DFT results

1. RbYTe2 in R3m, #160: PET-OMat-S (machine-learned potential) Hill shear modulus 15.04 GPa, polycrystalline Young's modulus (Hill) 37.92 GPa, single-crystal elastic constant C11 47.42 GPa, single-crystal elastic constant C12 16.15 GPa, single-crystal elastic constant C13 15.39 GPa, single-crystal elastic constant C33 48.98 GPa
2. SrLa2YRu in P4/mmm, #123: MACE-MPA-0 (machine-learned potential) Hill shear modulus 19.14 GPa, polycrystalline Young's modulus (Hill) 50.50 GPa, single-crystal elastic constant C11 75.28 GPa, single-crystal elastic constant C12 31.85 GPa, single-crystal elastic constant C13 31.26 GPa, single-crystal elastic constant C33 78.82 GPa
3. AuSnSb in P213: PET-OMat-S (machine-learned potential) Hill shear modulus 15.59 GPa, polycrystalline Young's modulus (Hill) 43.63 GPa, single-crystal elastic constant C11 95.59 GPa, single-crystal elastic constant C12 60.72 GPa, single-crystal elastic constant C44 14.46 GPa, ν (Hill average) 0.400
4. Hg3ZnS3Te in R3m: PET-MAD-S 1.6 (machine-learned potential) Hill shear modulus 17.21 GPa, polycrystalline Young's modulus (Hill) 46.39 GPa, single-crystal elastic constant C11 73.51 GPa, single-crystal elastic constant C12 34.19 GPa, single-crystal elastic constant C13 38.11 GPa, single-crystal elastic constant C33 92.16 GPa
5. Fe7Pd in Im-3m: SevenNet-0 (machine-learned potential) Hill shear modulus 58.34 GPa, polycrystalline Young's modulus (Hill) 158.4 GPa, single-crystal elastic constant C11 208.9 GPa, single-crystal elastic constant C12 172.9 GPa, single-crystal elastic constant C44 121.2 GPa, ν (Hill average) 0.357
6. Sr3SnSe4 in Pm-3m: PET-OMAD-S (machine-learned potential) Hill shear modulus 26.07 GPa, polycrystalline Young's modulus (Hill) 66.28 GPa, ω_max(Γ) of the simulation cell 156.5 1/cm, ν (Hill average) 0.271, speed of sound (longitudinal, polycrystalline) 4.075 km/s, polycrystalline transverse sound velocity 2.283 km/s
7. NaRbK2OI2 in I4mm, #107: PBEsol Hill shear modulus 6.72 GPa, polycrystalline Young's modulus (Hill) 17.55 GPa, single-crystal elastic constant C11 31.44 GPa, single-crystal elastic constant C12 6.00 GPa, single-crystal elastic constant C13 8.17 GPa
8. Ba2ZrPbO6 in Fm-3m, #225: SevenNet-l3i5 (machine-learned potential) Hill shear modulus 69.44 GPa, polycrystalline Young's modulus (Hill) 177.9 GPa, ω_max(Γ) of the simulation cell 723.5 1/cm, ν (Hill average) 0.281, speed of sound (longitudinal, polycrystalline) 5.710 km/s, polycrystalline transverse sound velocity 3.152 km/s
9. Ca3MgTe4 in P-43m, #215: PET-OMat-S (machine-learned potential) Hill shear modulus 4.59 GPa, polycrystalline Young's modulus (Hill) 13.04 GPa, ω_max(Γ) of the simulation cell 223.1 1/cm, E_mix (ref. MgTe and CaTe, both F-43m) 14.56 meV atom⁻¹, ν (Hill average) 0.420, speed of sound (longitudinal, polycrystalline) 3.213 km/s
10. BaSrAgBi in F-43m, #216: PBEsol Hill shear modulus 19.35 GPa, polycrystalline Young's modulus (Hill) 48.64 GPa, single-crystal elastic constant C11 62.16 GPa, single-crystal elastic constant C12 18.94 GPa, single-crystal elastic constant C44 17.97 GPa, ν (Hill average) 0.257
11. FeCo3Ga4 in P4/mmm, #123: PBEsol Hill shear modulus 95.60 GPa, polycrystalline Young's modulus (Hill) 247.6 GPa, single-crystal elastic constant C11 281.9 GPa, single-crystal elastic constant C12 167.7 GPa, single-crystal elastic constant C13 154.7 GPa, single-crystal elastic constant C33 292.1 GPa
12. Cs3F2Cl in P-3m1, #164: WC Hill shear modulus 10.07 GPa, polycrystalline Young's modulus (Hill) 26.29 GPa, single-crystal elastic constant C11 33.59 GPa, single-crystal elastic constant C12 15.87 GPa, single-crystal elastic constant C13 17.64 GPa
13. HfRuCu4 in F-43m, #216: PET-OMat-S (machine-learned potential) Hill shear modulus 64.46 GPa, polycrystalline Young's modulus (Hill) 171.9 GPa, single-crystal elastic constant C11 273.7 GPa, single-crystal elastic constant C12 120.8 GPa, single-crystal elastic constant C44 57.52 GPa, ν (Hill average) 0.333
14. Li3H3ICl2Br3 in Cm: PET-OMat-S (machine-learned potential) Hill shear modulus 4.68 GPa, polycrystalline Young's modulus (Hill) 12.06 GPa, ω_max(Γ) of the simulation cell 2482 1/cm, E_mix (ref. LiHClBr and LiHIBr, both Cm) 3.763 meV atom⁻¹, ν (Hill average) 0.289, speed of sound (longitudinal, polycrystalline) 2.498 km/s
15. CdHg3ZnS5 in R3m, #160: PET-OMat-S (machine-learned potential) Hill shear modulus 17.98 GPa, polycrystalline Young's modulus (Hill) 48.43 GPa, single-crystal elastic constant C11 79.64 GPa, single-crystal elastic constant C12 38.64 GPa, single-crystal elastic constant C13 36.65 GPa, single-crystal elastic constant C33 91.91 GPa
16. GaAl4N5 in Imm2: PBEsol Hill shear modulus 116.5 GPa, polycrystalline Young's modulus (Hill) 292.5 GPa, ν (Hill average) 0.255, Vickers hardness (empirical model) 17.59 GPa, speed of sound (longitudinal, polycrystalline) 9.585 km/s